Ag5Al6 (space group C2/m) | r2SCAN | average Bader charge of Ag -0.56 e | average Bader charge of Al 0.47 e
SnAl₅Sr₃Ba₂ (space group P6̄m2) | r2SCAN | average Bader charge of Ba 1.09 e | average Bader charge of Sr 1.26 e | average Bader charge of Al -0.74 e | average Bader charge of Sn -2.27 e
NH₄(C₂HO₄)(C₂H₂O₄)·2H₂O (space group P1̄) | r2SCAN+rVV10 | average Bader charge of C 1.75 e | average Bader charge of H 0.60 e | average Bader charge of O -1.25 e | average Bader charge of N -1.18 e
C₁₈H₃₀Cl₂O₂P₂PtS₂ (space group P1̄) | r2SCAN+rVV10 | average Bader charge of Pt 0.21 e | average Bader charge of H 0.07 e | average Bader charge of C -0.19 e | average Bader charge of P 2.12 e | average Bader charge of O -1.40 e | average Bader charge of S 0.27 e
LaCaB₁₂ (space group P4/mmm) | r2SCAN | average Bader charge of Ca 1.55 e | average Bader charge of La 1.79 e | average Bader charge of B -0.28 e
AlZnCsF₆ (space group Imma) | r2SCAN | average Bader charge of Cs 0.95 e | average Bader charge of Zn 1.54 e | average Bader charge of Al 2.64 e | average Bader charge of F -0.85 e
C₃₀H₄₁KO₆Si (space group R3m) | r2SCAN+rVV10 | average Bader charge of K 0.88 e | average Bader charge of H 0.00 e | average Bader charge of Si 2.86 e | average Bader charge of C 0.11 e | average Bader charge of O -1.14 e
WNiRb₂S₄ (space group Fddd) | r2SCAN+rVV10 | average Bader charge of Rb 0.83 e | average Bader charge of Ni 0.35 e | average Bader charge of W 1.61 e | average Bader charge of S -0.91 e
VF3 (space group I41/a) | r2SCAN+U | average Bader charge of V 2.16 e | average Bader charge of F -0.72 e
Sn₅PTe₄ (space group Imm2) | r2SCAN+rVV10 | average Bader charge of Sn 0.70 e | average Bader charge of P -0.95 e | average Bader charge of Te -0.63 e
InAgHf₂ (space group P4/mmm) | r2SCAN | average Bader charge of Hf 0.97 e | average Bader charge of Ag -1.11 e | average Bader charge of In -0.83 e
CaNiC2 (space group Amm2) | r2SCAN | average Bader charge of Ca 1.46 e | average Bader charge of Ni 0.20 e | average Bader charge of C -0.83 e
RhMg₅ (space group C2/m) | r2SCAN | average Bader charge of Mg 0.97 e | average Bader charge of Rh -4.83 e
BeHBr (space group Cmc21) | r2SCAN+rVV10 | average Bader charge of Be 1.68 e | average Bader charge of H -0.86 e | average Bader charge of Br -0.82 e
Sn₃Ag₅Ca₄ (space group Cm) | r2SCAN | average Bader charge of Ca 1.40 e | average Bader charge of Ag -0.70 e | average Bader charge of Sn -0.70 e
K₂RbAsO₄ (space group I4̄2m) | r2SCAN | average Bader charge of Rb 0.87 e | average Bader charge of K 0.85 e | average Bader charge of As 2.75 e | average Bader charge of O -1.33 e
Ba2Ni3F10 (space group C2/m) | r2SCAN+U | average Bader charge of Ba 1.75 e | average Bader charge of Ni 1.48 e | average Bader charge of F -0.79 e
AlIrCoY₂ (space group Imm2) | r2SCAN | average Bader charge of Y 1.59 e | average Bader charge of Co -1.32 e | average Bader charge of Ir -2.64 e | average Bader charge of Al 0.77 e
Ag₂RbBr₂Cl (space group P2₁/m) | r2SCAN+rVV10 | average Bader charge of Rb 0.87 e | average Bader charge of Ag 0.44 e | average Bader charge of Br -0.53 e | average Bader charge of Cl -0.69 e
BaPr2PdO5 (space group P4/mbm) | r2SCAN | average Bader charge of Ba 1.55 e | average Bader charge of Pr 2.15 e | average Bader charge of Pd 0.73 e | average Bader charge of O -1.32 e
Pt₃YSb (space group I4mm) | r2SCAN | average Bader charge of Y 1.87 e | average Bader charge of Pt -0.78 e | average Bader charge of Sb 0.47 e
RhAcPO (space group P4/nmm) | r2SCAN | average Bader charge of Ac 2.14 e | average Bader charge of Rh -0.21 e | average Bader charge of P -0.49 e | average Bader charge of O -1.44 e
ZnSc₆As₂ (space group P6̄2m) | r2SCAN | average Bader charge of Sc 1.22 e | average Bader charge of Zn -2.82 e | average Bader charge of As -2.24 e
Sc2ZnIn (space group P4/mmm) | r2SCAN | average Bader charge of Sc 1.39 e | average Bader charge of Zn -1.23 e | average Bader charge of In -1.55 e
Ag3SbSe4 (space group Pmn21) | r2SCAN+rVV10 | average Bader charge of Ag 0.33 e | average Bader charge of Sb 1.16 e | average Bader charge of Se -0.54 e
SrAgF4 (space group I41/a) | r2SCAN | average Bader charge of Ag 1.24 e | average Bader charge of Sr 1.73 e | average Bader charge of F -0.74 e
Y₃NTe₃ (space group Pnma) | r2SCAN+rVV10 | average Bader charge of Y 1.90 e | average Bader charge of N -1.84 e | average Bader charge of Te -1.29 e
ThH₂Po (space group Pmmn) | r2SCAN | average Bader charge of Th 2.10 e | average Bader charge of H -0.62 e | average Bader charge of Po -0.86 e
Rb3CaSn2Br9 (space group P-3m1) | r2SCAN+rVV10 | average Bader charge of Rb 0.91 e | average Bader charge of Ca 1.53 e | average Bader charge of Sn 1.21 e | average Bader charge of Br -0.74 e
ThNi2 (space group P6/mmm) | r2SCAN | average Bader charge of Th 1.63 e | average Bader charge of Ni -0.82 e
HfK₄Sb₂F₁₄ (space group P1̄) | r2SCAN | average Bader charge of K 0.91 e | average Bader charge of Hf 2.89 e | average Bader charge of Sb 2.22 e | average Bader charge of F -0.78 e
In₆ScLa (space group P4/mmm) | r2SCAN | average Bader charge of La 1.21 e | average Bader charge of Sc 1.37 e | average Bader charge of In -0.43 e